Calculated properties

Calculations on rhombohedral lanthanum gallate (uniaxially strained by +1.5% along [0001]) with DFT-PBE (remark: doubtful) yield an orientationally averaged effective hole mass (harmonic average) of 1.618 m_e.

With DFT-PBEsol, we obtain for a nanosheet of TiHf2Se3Te3 (+0.5% in-plane biaxial strain) a vacuum work function of 4.96 eV.